Simulation summary

At the PET-OMAD-S (machine-learned potential) level, trigonal Y3Sb2Se in P-3m1 shows a C44 of 56.52 GPa, a ν (Hill average) of 0.276, an aggregate compressional wave velocity V_P of 4.303 km s⁻¹, a polycrystalline shear wave velocity of 2.394 km s⁻¹ and a θ_D from the mean sound velocity of 265.8 K.